With r2SCAN, we obtain for Sc2FeC2 in #12 an enthalpy of formation of -0.45 eV/atom.